Relaxed structures from a DFT study of an O vacancy near the interface of ZrO2/SiO2 on Si(001)

They can include metastable forms and reference structures, such as a clean host or a free molecule. Learned potentials proposed many of the starting structures, and made any amorphous part.

A periodic cell (H4O129Si122Zr33, charge +2), relaxed in HSE06:
288
Lattice="10.8885 0 0 0 10.8885 0 1.0815 -0.3679 38.1182" pbc="T T T"
Si 1.986 7.787 0.012
O 2.847 2.625 0.084
O 8.195 8.117 0.185
Si 4.027 3.741 0.306
Si 1.558 1.682 0.42
O 2.256 6.218 0.365
Si 3.832 9.234 0.395
Si 9.298 9.318 0.385
Si 7.445 1.795 0.593
Si 9.11 3.561 0.606
Si 7.117 6.939 0.552
Si 0.188 8.305 1.533
Si 2.761 0.016 1.635
Si 2.962 5.375 1.606
Si 5.638 2.742 1.7
Si 5.476 8.154 1.703
Si 8.339 0.043 1.789
Si 10.931 2.734 1.828
Si 8.276 5.378 1.821
Si 4.211 1.35 2.989
Si 1.488 4.148 3.034
Si 9.777 6.808 2.957
Si 6.889 9.539 3.039
Si 4.199 6.766 3.081
Si 1.443 9.587 3.063
Si 9.712 1.304 3.209
Si 6.872 4.11 3.176
Si 8.338 8.16 4.325
Si 5.548 0.011 4.41
Si 2.863 2.738 4.359
Si 0.163 5.488 4.423
Si 2.823 8.182 4.382
Si 0.171 -0.017 4.542
Si 8.286 2.716 4.456
Si 5.544 5.468 4.51
Si 1.543 1.399 5.805
Si 6.918 1.357 5.785
Si 4.182 4.074 5.797
Si 9.673 4.107 5.774
Si 1.5 6.838 5.786
Si 6.982 6.837 5.773
Si 4.202 9.529 5.771
Si 9.647 9.494 5.79
Si 8.296 -0.001 7.121
Si 5.574 2.728 7.136
Si 11.042 2.754 7.142
Si 2.852 5.472 7.135
Si 5.604 8.194 7.131
Si 2.883 0.022 7.162
Si 8.321 5.46 7.15
Si 11.021 8.159 7.155
Si 4.255 1.379 8.527
Si 9.66 1.369 8.473
Si 1.506 4.128 8.503
Si 6.94 4.086 8.492
Si 4.242 6.81 8.488
Si 9.676 6.813 8.535
Si 1.502 9.531 8.495
Si 6.964 9.55 8.508
Si 11 -0.011 9.827
Si 2.902 2.793 9.839
Si 5.639 0.03 9.876
Si 8.295 2.718 9.851
Si 5.597 5.452 9.859
Si 11.043 5.459 9.888
Si 2.899 8.189 9.851
Si 8.311 8.187 9.881
Si 1.511 1.386 11.072
Si 9.636 4.095 11.198
Si 1.538 6.835 11.222
Si 6.938 6.822 11.223
Si 4.304 9.537 11.206
Si 6.98 1.368 11.289
Si 4.269 4.114 11.273
Si 9.655 9.549 11.268
Si 2.922 0.098 12.4
Si 11.017 2.666 12.434
Si 2.926 5.53 12.607
Si 8.298 5.479 12.576
Si 5.64 8.185 12.643
Si 11.066 8.194 12.58
Si 8.287 -0.025 12.702
Si 5.634 2.743 12.657
Si 1.492 4.053 13.707
Si 1.631 9.621 13.751
Si 4.238 1.323 13.926
Si 9.747 1.337 13.936
Si 9.693 6.836 13.936
Si 6.979 4.134 14.025
Si 4.223 6.916 14.068
Si 6.97 9.489 14.161
Si 2.593 2.537 15.066
Si 10.898 5.197 15.062
Si 0.533 0.209 15.168
Si 8.694 2.99 15.189
Si 3.252 8.784 15.21
Si 5.059 10.411 15.228
Si 5.84 5.772 15.332
Si 8.216 7.865 15.486
O 1.534 1.42 15.616
O 9.803 4.109 15.678
O 7.035 6.786 15.781
H 0.789 5.819 16.156
O 3.036 3.354 16.407
O 8.148 2.238 16.539
H 5.325 -0.047 16.631
O 11.189 10.28 16.579
O 2.476 8.674 16.689
O 5.163 5.384 16.767
O 8.881 8.104 16.993
Si 1.279 9.389 17.529
Si 7.887 2.736 18.045
Si 2.591 3.417 17.953
O 6.48 3.531 18.041
O 1.079 4.028 18.107
O 10.037 5.957 18.054
Si 5.326 4.649 18.178
Si 9.787 7.547 18.223
O 11.219 8.29 18.244
O 9.241 3.512 18.529
O 2.653 1.933 18.573
O 3.829 4.22 18.66
Si 10.514 4.531 18.66
O 1.967 10.28 18.701
O 7.578 1.496 19.015
O 5.933 5.582 19.372
Si 2.063 0.783 19.506
O 9.062 7.793 19.698
O 0.569 1.275 19.937
O 6.7 10.12 20.063
Si 7.582 0.584 20.32
O 10.734 4.748 20.252
O 9.152 0.253 20.616
O 2.948 0.624 20.861
Si 6.395 5.202 20.871
Si 10.443 1.041 21.138
O 7.85 4.583 21.183
Si 9.238 8.014 21.292
Zr 6.023 8.808 21.337
O 5.324 4.16 21.538
O 6.367 6.66 21.607
O 7.079 1.279 21.692
O 10.388 8.975 21.741
O 3.308 5.789 21.809
Zr 9.76 4.492 21.858
O 10.086 2.424 21.981
O 4.196 8.261 22.077
O 7.872 8.565 22.092
O 2.874 3.195 22.246
O 9.37 6.606 22.154
Si 3.942 4.387 22.298
O 1.599 7.71 22.302
O 11.163 0.321 22.414
Si 3.064 7.202 22.528
O 5.476 10.267 22.659
Zr 3.135 1.067 22.755
O 11.322 4.827 23.247
Zr 0.748 9.264 23.232
Zr 7.604 6.628 23.399
O 2.654 10.013 23.387
Zr 6.617 0.89 23.568
O 4.886 1.916 23.658
O 1.663 1.858 23.851
Zr 10.49 1.587 24.029
O 3.915 4.583 23.965
O 6.503 5.02 23.991
O 8.465 2.019 24.111
O 8.895 4.901 24.053
O 3.38 7.206 24.2
O 5.926 7.605 24.203
Zr 4.501 9.216 24.228
Zr 1.896 3.864 24.256
Zr 10.479 6.065 24.807
O 11.514 7.881 24.821
O 10.71 -0.215 24.864
O 8.768 7.464 24.869
O 6.287 10.185 24.986
Zr 5.069 5.942 25.143
Zr 7.577 3.642 25.159
O 3.767 0.327 25.265
O 11.049 3.098 25.373
O 6.613 1.713 25.612
O 1.417 5.513 25.576
Zr 4.568 2.213 25.788
O 2.758 3.063 26.027
O 5.646 4.031 26.127
Zr 2.182 7.339 26.17
O 3.753 8.779 26.167
O 6.752 6.309 26.492
O 8.699 9.798 26.635
O 3.795 6.048 26.713
O 9.841 6.047 26.716
Zr 6.918 -0.169 26.815
Zr 8.383 7.597 26.854
Zr 10.612 10.477 26.912
Zr 3.106 10.497 27.047
O 1.542 0.825 27.05
O 8.05 3.769 27.074
O 1.34 9.16 27.064
O 10.008 1.5 27.207
Zr 1.005 2.774 27.248
O 4.775 0.966 27.497
O 6.603 8.878 27.68
Zr 6.556 4.934 28.025
O 10.038 7.947 28.205
O 7.328 1.177 28.304
O 10.456 3.957 28.34
O 1.914 6.895 28.261
O 2.293 3.824 28.51
Zr 8.961 2.519 28.57
O 4.951 3.755 28.691
Zr 3.411 5.527 28.705
O 8.089 6.194 28.695
Zr 10.011 5.892 28.88
O 5.276 6.46 29.026
O 2.814 9.736 29.078
O 10.687 10.359 29.067
Zr 0.869 8.555 29.167
Zr 5.671 1.944 29.319
Zr 5.975 8.346 29.476
O 0.943 1.9 29.617
O 7.35 3.457 29.583
O 5.49 10.468 29.824
O 3.793 1.536 30.039
Zr 2.398 2.992 30.378
O 11.064 6.984 30.377
O 9.287 1.837 30.472
O 2.873 5.179 30.63
O 7.534 8.184 30.586
Zr 3.691 10.446 30.64
Zr 10.92 0.487 30.797
O 9.612 4.597 30.93
O 4.49 8.429 30.969
O 0.937 9.323 31.137
O 5.89 2.495 31.421
Zr 7.961 3.208 31.595
O 2.051 0.773 31.791
O 1.135 3.602 31.924
Si 10.638 4.405 32.145
Si 7.794 8.389 32.161
O 3.578 3.41 32.266
O 7.071 4.902 32.287
Zr 11.224 7.766 32.289
O 9.902 0.041 32.513
O 2.495 7.232 32.519
O 7.462 9.916 32.525
O 9.27 7.926 32.566
Si 4.892 2.594 32.701
Zr 2.572 5.163 32.731
O 7.829 1.664 32.809
O 11.301 5.742 32.76
Zr 4.26 7.984 32.806
O 6.553 7.524 32.902
O 3.354 9.793 32.951
Si 8.419 0.21 33.139
O 4.321 1.109 33.057
Si 2.834 0.441 33.188
O 9.79 3.533 33.249
O 4.72 5.976 33.247
Si 6.376 5.879 33.32
O 5.458 3.307 34.05
O 1.963 0.726 34.479
O 8.24 0.011 34.748
O 2.271 5.532 34.708
O 11.64 7.861 34.657
O 7.066 5.773 34.764
Si 9.964 3.369 34.918
O 11.511 2.848 35.23
O 8.783 2.426 35.422
O 9.532 4.846 35.413
O 9.059 7.398 35.446
O 3.457 2.55 35.459
Si 1.952 1.906 35.619
Si 5.101 2.754 35.569
Si 1.713 6.724 35.593
O 6.167 1.509 35.664
Si 8.364 5.938 35.721
Si 7.778 1.186 35.762
Si 10.515 7.847 35.958
O 2.857 7.475 36.457
O 11.332 6.562 36.61
O 5.434 3.731 36.816
O 10.667 9.18 36.853
O 1.855 1.204 37.06
O 7.808 5.881 37.221
H 5.435 9.345 37.196
O 8.092 0.759 37.264
H 10.631 3.6 37.371

A periodic cell (H4O129Si122Zr33, charge +1, net moment 1 μB), relaxed in HSE06:
288
Lattice="10.8885 0 0 0 10.8885 0 1.0815 -0.3679 38.1182" pbc="T T T"
O 2.846 2.675 0.17
O 8.3 8.072 0.23
Si 4.016 3.804 0.33
Si 9.442 9.225 0.324
Si 1.584 1.681 0.446
Si 4.032 9.283 0.428
Si 7.185 6.933 0.544
Si 1.943 6.968 0.472
Si 7.492 1.761 0.606
Si 9.159 3.533 0.655
Si 2.8 -0.016 1.633
Si 0.209 8.107 1.617
Si 5.654 2.732 1.694
Si 8.287 5.342 1.841
Si 3.017 5.402 1.783
Si 5.594 8.143 1.769
Si 8.454 10.866 1.753
Si 0.088 2.713 1.88
Si 4.247 1.319 3
Si 1.509 9.492 3.049
Si 1.536 4.103 3.115
Si 9.754 6.747 3.053
Si 6.998 9.528 3.074
Si 9.764 1.252 3.225
Si 6.904 4.06 3.197
Si 4.327 6.756 3.177
Si 5.607 -0.015 4.417
Si 2.909 2.684 4.407
Si 2.896 8.148 4.426
Si 8.371 8.127 4.405
Si 8.333 2.667 4.471
Si 0.196 5.444 4.482
Si 0.234 10.8 4.534
Si 5.63 5.423 4.579
Si 1.587 1.332 5.828
Si 6.963 1.324 5.811
Si 4.23 4.035 5.833
Si 9.713 4.051 5.812
Si 1.55 6.805 5.818
Si 7.038 6.798 5.847
Si 4.268 9.505 5.801
Si 9.71 9.459 5.828
Si 8.344 -0.036 7.145
Si 2.936 -0.018 7.196
Si 5.622 2.692 7.169
Si 11.087 2.694 7.168
Si 2.895 5.433 7.166
Si 8.379 5.414 7.2
Si 11.075 8.124 7.194
Si 5.645 8.156 7.175
Si 9.7 1.328 8.508
Si 6.983 4.048 8.529
Si 1.546 4.083 8.525
Si 4.277 6.774 8.524
Si 1.553 9.494 8.53
Si 7.012 9.515 8.537
Si 4.3 1.346 8.558
Si 9.73 6.775 8.572
Si 11.043 -0.05 9.858
Si 5.682 -0.004 9.902
Si 8.335 2.679 9.883
Si 2.943 2.756 9.868
Si 5.636 5.416 9.89
Si 11.088 5.415 9.919
Si 8.356 8.15 9.909
Si 2.938 8.151 9.887
Si 1.549 1.352 11.101
Si 9.672 4.059 11.226
Si 6.975 6.789 11.25
Si 4.342 9.507 11.23
Si 7.016 1.333 11.319
Si 4.305 4.08 11.302
Si 1.575 6.796 11.251
Si 9.695 9.512 11.296
Si 2.958 0.064 12.43
Si 11.051 2.631 12.46
Si 8.331 5.443 12.601
Si 2.961 5.495 12.635
Si 11.102 8.154 12.607
Si 8.323 -0.061 12.726
Si 5.668 2.708 12.686
Si 5.673 8.156 12.662
Si 1.522 4.021 13.732
Si 1.661 9.588 13.776
Si 4.27 1.293 13.958
Si 9.776 1.305 13.959
Si 9.722 6.8 13.958
Si 7.005 4.105 14.052
Si 4.25 6.897 14.085
Si 6.997 9.458 14.181
Si 2.618 2.505 15.093
Si 10.928 5.165 15.087
Si 0.558 0.175 15.19
Si 8.72 2.959 15.211
Si 3.278 8.758 15.244
Si 5.856 5.751 15.347
Si 5.09 10.38 15.257
Si 8.239 7.834 15.496
O 1.562 1.383 15.633
O 9.834 4.073 15.695
O 7.063 6.751 15.8
H 0.823 5.787 16.177
O 3.044 3.324 16.434
O 8.169 2.205 16.554
O 11.209 10.248 16.598
H 5.365 -0.082 16.659
O 2.501 8.654 16.721
O 5.138 5.389 16.766
O 8.908 8.094 16.989
Si 1.297 9.365 17.561
Si 7.88 2.733 18.049
Si 2.591 3.392 17.98
O 6.487 3.549 17.987
O 10.044 5.937 18.044
O 1.079 4.005 18.123
Si 5.32 4.647 18.174
Si 9.797 7.526 18.229
O 11.234 8.26 18.259
O 9.237 3.498 18.536
O 2.655 1.912 18.602
O 3.831 4.204 18.668
Si 10.512 4.517 18.676
O 1.974 10.264 18.729
O 7.517 1.513 19.021
O 5.928 5.579 19.359
Si 2.059 0.767 19.546
O 9.042 7.776 19.679
O 11.448 1.261 19.946
O 6.665 10.123 20.047
Si 7.55 0.582 20.316
O 10.723 4.751 20.259
O 9.128 0.261 20.566
O 2.933 0.614 20.899
Si 6.372 5.214 20.87
Si 10.407 1.042 21.131
O 7.824 4.587 21.171
Si 9.214 8.018 21.273
Zr 5.99 8.829 21.345
O 5.292 4.176 21.525
O 6.347 6.679 21.584
O 7.067 1.266 21.694
O 10.373 8.98 21.686
O 3.273 5.793 21.779
Zr 9.73 4.493 21.866
O 10.047 2.43 21.96
O 4.154 8.269 22.016
O 9.341 6.615 22.137
O 7.854 8.584 22.072
O 2.852 3.191 22.241
Si 3.907 4.395 22.286
O 1.562 7.713 22.267
O 11.09 0.316 22.417
Si 3.029 7.212 22.49
O 5.411 10.302 22.645
Zr 3.131 1.068 22.803
O 11.289 4.828 23.235
Zr 0.706 9.261 23.211
Zr 7.583 6.651 23.387
O 2.604 10 23.375
Zr 6.586 0.905 23.578
O 4.879 1.963 23.658
O 1.619 1.857 23.833
O 3.873 4.607 23.946
Zr 10.448 1.584 24.033
O 8.863 4.911 24.03
O 6.475 5.043 23.956
O 8.425 2.037 24.096
O 3.353 7.226 24.158
O 5.896 7.636 24.156
Zr 4.46 9.23 24.211
Zr 1.86 3.867 24.25
Zr 10.438 6.067 24.809
O 11.473 7.877 24.786
O 10.655 -0.218 24.851
O 8.732 7.48 24.856
O 6.248 10.204 24.965
Zr 7.535 3.661 25.144
Zr 5.04 5.963 25.108
O 3.726 0.358 25.2
O 11.009 3.107 25.361
O 6.587 1.726 25.616
O 1.384 5.521 25.557
Zr 4.54 2.24 25.797
O 2.721 3.065 26.009
O 5.607 4.05 26.083
Zr 2.152 7.354 26.133
O 3.721 8.801 26.131
O 6.712 6.319 26.461
O 8.631 9.814 26.621
O 9.793 6.048 26.699
O 3.765 6.062 26.654
Zr 6.855 -0.151 26.814
Zr 8.332 7.619 26.851
Zr 10.549 10.471 26.909
O 1.486 0.833 27.016
O 1.302 9.175 27.011
Zr 3.05 10.514 27.007
O 8.003 3.789 27.054
O 9.95 1.506 27.188
Zr 0.951 2.777 27.25
O 4.725 0.959 27.466
O 6.507 8.903 27.646
Zr 6.519 4.958 28.015
O 9.997 7.983 28.134
O 1.908 6.919 28.198
O 7.27 1.185 28.311
O 10.405 3.968 28.341
O 2.251 3.828 28.472
Zr 8.906 2.534 28.553
O 4.92 3.743 28.64
Zr 3.373 5.529 28.652
O 8.042 6.227 28.674
Zr 9.972 5.921 28.871
O 5.222 6.467 28.983
O 2.805 9.735 29.011
O 10.641 10.372 29.034
Zr 0.843 8.555 29.128
Zr 5.619 1.944 29.337
Zr 5.829 8.395 29.443
O 0.913 1.916 29.57
O 7.309 3.49 29.573
O 5.399 10.514 29.829
O 3.73 1.558 30.027
O 11.052 6.996 30.269
O 9.257 1.882 30.445
Zr 2.354 3.026 30.359
O 7.4 8.292 30.507
O 2.877 5.185 30.558
Zr 3.585 10.453 30.636
Zr 10.89 0.512 30.758
O 9.551 4.66 30.955
O 4.403 8.463 30.986
O 0.965 9.379 31.059
O 5.856 2.512 31.424
Zr 7.928 3.262 31.581
O 1.992 0.842 31.794
O 1.08 3.711 31.869
Si 7.723 8.445 32.078
O 3.547 3.444 32.227
Si 10.593 4.517 32.166
O 7.03 4.935 32.288
Zr 11.159 7.919 32.335
O 9.87 0.065 32.447
O 9.175 7.886 32.365
O 2.455 7.25 32.548
O 7.441 9.968 32.508
Si 4.848 2.631 32.701
Zr 2.521 5.202 32.673
O 7.839 1.721 32.802
O 11.26 5.853 32.779
O 6.512 7.59 32.859
Zr 4.196 8.012 32.858
O 3.294 9.845 32.922
Si 8.408 0.254 33.112
O 4.268 1.156 33.07
Si 2.782 0.485 33.187
O 9.802 3.617 33.291
O 4.732 6.03 33.282
Si 6.391 5.957 33.32
O 5.425 3.328 34.057
O 11.197 8.666 34.172
O 1.936 0.764 34.496
O 2.381 5.145 34.645
O 8.261 0.076 34.729
O 7.188 5.881 34.718
Si 9.993 3.434 34.949
O 11.511 2.859 35.292
O 8.791 2.502 35.444
O 3.481 2.512 35.526
O 9.623 4.907 35.496
O 9.209 7.472 35.453
Si 5.105 2.78 35.583
Si 10.704 8.116 35.603
O 6.202 1.563 35.697
Si 1.956 1.92 35.652
Si 8.476 6.052 35.708
Si 7.814 1.24 35.76
Si 2.284 6.286 35.773
O 11.699 6.892 35.987
O 5.417 3.767 36.839
O 10.801 9.183 36.84
O 1.871 1.212 37.1
O 2.701 5.726 37.23
O 7.848 5.964 37.192
O 8.149 0.778 37.255
H 5.749 9.476 37.321
H 10.699 3.58 37.431
O 4.036 7.771 38.039

A periodic cell (H4O129Si122Zr33), relaxed in HSE06:
288
Lattice="10.8885 0 0 0 10.8885 0 1.0815 -0.3679 38.1182" pbc="T T T"
O 2.864 2.724 0.177
O 8.333 8.122 0.241
Si 4.04 3.85 0.303
Si 2.029 7.074 0.321
Si 9.48 9.272 0.288
Si 1.605 1.728 0.45
Si 7.217 6.982 0.53
Si 4.128 9.416 0.462
Si 7.517 1.799 0.6
Si 9.185 3.576 0.645
Si 0.269 8.146 1.543
Si 8.495 0.02 1.738
Si 2.838 0.062 1.659
Si 5.68 2.785 1.68
Si 3.026 5.482 1.7
Si 8.319 5.39 1.829
Si 5.645 8.2 1.775
Si 0.111 2.765 1.881
Si 4.282 1.389 3.011
Si 9.805 6.804 3.011
Si 1.535 9.528 3.02
Si 1.574 4.173 3.077
Si 4.341 6.801 3.138
Si 7.046 9.578 3.074
Si 9.791 1.296 3.218
Si 6.933 4.108 3.183
Si 5.639 0.031 4.41
Si 2.934 2.754 4.396
Si 2.92 8.189 4.404
Si 8.419 8.169 4.388
Si 8.356 2.709 4.461
Si 0.225 5.494 4.456
Si 0.263 10.835 4.515
Si 5.645 5.471 4.552
Si 1.613 1.379 5.804
Si 6.989 1.367 5.807
Si 4.256 4.087 5.828
Si 9.741 4.096 5.792
Si 1.575 6.848 5.804
Si 7.064 6.84 5.819
Si 4.291 9.544 5.783
Si 9.742 9.501 5.821
Si 8.368 0 7.138
Si 2.956 0.022 7.177
Si 0.218 2.731 7.151
Si 5.641 2.733 7.162
Si 2.914 5.476 7.159
Si 8.397 5.452 7.18
Si 0.212 8.161 7.186
Si 5.668 8.193 7.156
Si 4.317 1.381 8.547
Si 9.721 1.365 8.499
Si 1.565 4.117 8.513
Si 7.004 4.086 8.52
Si 4.3 6.814 8.515
Si 1.576 9.533 8.52
Si 7.031 9.549 8.527
Si 9.748 6.809 8.559
Si 5.696 0.025 9.893
Si 11.06 -0.019 9.851
Si 8.35 2.709 9.876
Si 2.956 2.786 9.86
Si 5.651 5.447 9.883
Si 11.1 5.443 9.908
Si 2.955 8.184 9.881
Si 8.37 8.178 9.9
Si 1.562 1.382 11.098
Si 9.686 4.087 11.222
Si 1.588 6.822 11.241
Si 6.99 6.816 11.247
Si 4.357 9.537 11.227
Si 7.028 1.36 11.312
Si 4.318 4.107 11.296
Si 9.708 9.538 11.289
Si 2.968 0.089 12.426
Si 11.06 2.655 12.46
Si 2.967 5.517 12.631
Si 8.339 5.463 12.601
Si 11.109 8.173 12.601
Si 8.33 -0.04 12.72
Si 5.676 2.73 12.682
Si 5.682 8.178 12.66
Si 1.53 4.043 13.736
Si 1.67 9.607 13.767
Si 4.277 1.315 13.958
Si 9.78 1.324 13.956
Si 9.73 6.818 13.96
Si 7.012 4.122 14.054
Si 4.257 6.916 14.082
Si 7.005 9.477 14.181
Si 2.619 2.519 15.097
Si 10.929 5.178 15.093
Si 0.558 0.183 15.182
Si 8.719 2.965 15.222
Si 3.28 8.776 15.242
Si 5.095 10.399 15.255
Si 5.855 5.762 15.352
Si 8.242 7.847 15.5
O 1.563 1.39 15.622
O 9.834 4.083 15.693
O 7.06 6.768 15.795
H 0.819 5.798 16.187
O 3.029 3.325 16.447
O 8.168 2.202 16.56
O 11.205 10.251 16.586
H 5.371 -0.062 16.657
O 2.495 8.663 16.711
O 5.137 5.395 16.769
O 8.906 8.097 16.993
Si 1.289 9.371 17.558
Si 2.573 3.392 17.996
O 6.467 3.535 17.969
Si 7.863 2.722 18.06
O 1.061 4.007 18.131
O 10.036 5.936 18.051
Si 5.312 4.642 18.177
Si 9.789 7.526 18.24
O 11.227 8.262 18.25
O 9.218 3.498 18.534
O 2.633 1.915 18.622
O 3.819 4.207 18.667
Si 10.494 4.515 18.695
O 1.966 10.27 18.72
O 7.492 1.51 19.037
O 5.927 5.562 19.361
Si 2.045 0.761 19.565
O 9.029 7.773 19.681
O 11.428 1.238 19.961
O 6.634 10.109 20.056
Si 7.523 0.566 20.333
O 10.699 4.739 20.274
O 9.105 0.245 20.558
O 2.921 0.592 20.909
Si 6.358 5.197 20.881
Si 10.381 1.019 21.145
O 7.804 4.553 21.166
Si 9.189 8.001 21.284
Zr 5.963 8.816 21.371
O 5.267 4.163 21.522
O 6.338 6.664 21.586
O 7.046 1.233 21.718
O 10.357 8.952 21.688
O 3.242 5.767 21.773
Zr 9.705 4.467 21.892
O 10.022 2.408 21.966
O 4.126 8.239 21.987
O 9.307 6.592 22.134
O 7.837 8.575 22.082
O 2.84 3.159 22.245
Si 3.881 4.374 22.289
O 1.536 7.687 22.27
O 11.049 0.283 22.429
Si 3.006 7.188 22.488
O 5.373 10.282 22.668
Zr 3.123 1.037 22.826
O 11.267 4.798 23.243
Zr 0.681 9.229 23.227
Zr 7.563 6.636 23.409
O 2.577 9.969 23.378
Zr 6.566 0.868 23.615
O 4.859 1.933 23.683
O 1.594 1.82 23.828
O 3.844 4.593 23.943
O 8.84 4.88 24.028
O 6.455 5.023 23.951
Zr 10.422 1.545 24.057
O 8.4 2.002 24.105
O 3.333 7.208 24.154
O 5.871 7.617 24.155
Zr 4.426 9.209 24.242
Zr 1.84 3.831 24.261
Zr 10.41 6.03 24.833
O 11.449 7.838 24.793
O 8.707 7.446 24.879
O 10.63 10.627 24.86
O 6.226 10.164 24.988
Zr 5.019 5.934 25.112
O 3.706 0.308 25.216
Zr 7.5 3.626 25.152
O 10.989 3.067 25.365
O 6.563 1.689 25.632
O 1.362 5.481 25.564
Zr 4.521 2.191 25.833
O 2.7 3.018 26.002
O 5.578 4.014 26.066
Zr 2.13 7.309 26.148
O 3.699 8.758 26.15
O 6.686 6.274 26.465
O 3.741 6.021 26.647
O 8.596 9.763 26.64
O 9.766 5.999 26.711
Zr 6.807 -0.228 26.865
Zr 8.293 7.579 26.89
Zr 10.515 10.419 26.928
O 1.467 0.779 27.018
O 1.279 9.125 27.026
O 7.976 3.748 27.054
Zr 3.024 10.458 27.052
O 9.925 1.457 27.186
Zr 0.926 2.721 27.267
O 4.706 0.892 27.481
O 6.476 8.844 27.703
Zr 6.489 4.91 28.028
O 9.969 7.938 28.14
O 1.886 6.864 28.2
O 7.25 1.133 28.319
O 10.381 3.92 28.339
O 2.238 3.752 28.459
Zr 8.879 2.486 28.56
O 4.901 3.667 28.61
Zr 3.347 5.46 28.655
O 8.017 6.18 28.681
Zr 9.948 5.87 28.884
O 5.191 6.398 28.997
O 2.798 9.671 29.04
O 10.615 10.327 29.031
Zr 11.713 8.508 29.138
Zr 5.589 1.874 29.357
Zr 5.764 8.335 29.537
O 0.879 1.868 29.55
O 7.283 3.451 29.571
O 5.385 10.482 29.837
O 3.709 1.498 30.046
O 11.035 6.946 30.262
O 9.228 1.846 30.445
Zr 2.331 2.96 30.366
O 2.867 5.083 30.531
O 7.365 8.234 30.545
Zr 3.589 10.36 30.703
Zr 10.874 0.473 30.764
O 9.525 4.622 30.939
O 4.422 8.471 31.1
O 0.921 9.347 31.054
O 5.829 2.483 31.424
Zr 7.897 3.239 31.583
O 1.949 0.819 31.801
O 1.035 3.663 31.855
Si 7.701 8.423 32.113
O 3.5 3.37 32.244
Si 10.56 4.485 32.157
O 7.056 4.928 32.289
Zr 11.144 7.884 32.34
O 9.163 7.866 32.364
O 9.867 0.085 32.464
O 2.418 7.184 32.452
O 7.451 9.962 32.508
Si 4.815 2.575 32.699
Zr 2.475 5.134 32.684
O 7.813 1.71 32.819
O 11.214 5.817 32.777
O 6.527 7.59 32.941
O 3.196 9.803 32.948
Si 8.402 0.248 33.122
O 4.244 1.091 33.058
Zr 4.061 7.912 33.102
Si 2.736 0.448 33.196
O 9.777 3.598 33.297
O 4.765 5.971 33.256
Si 6.416 5.953 33.325
O 5.422 3.276 34.038
O 11.17 8.739 34.118
O 1.921 0.772 34.514
O 2.423 5.219 34.596
O 8.262 0.071 34.742
O 7.241 5.852 34.717
Si 10 3.433 34.95
O 11.517 2.864 35.296
O 3.491 2.509 35.534
O 8.8 2.502 35.461
O 9.658 4.899 35.521
Si 2.571 6.607 35.516
O 9.301 7.456 35.458
Si 5.114 2.773 35.573
Si 10.791 8.144 35.57
O 6.209 1.557 35.717
Si 1.961 1.935 35.656
Si 8.526 6.06 35.7
Si 7.821 1.241 35.766
O 11.895 7.029 35.898
O 5.445 3.776 36.815
O 10.814 9.228 36.812
O 2.942 5.965 37.014
O 1.882 1.242 37.117
O 7.883 6.007 37.187
O 8.163 0.791 37.267
H 10.747 3.626 37.432
H 5.87 9.638 37.385
O 4.123 7.938 38.074
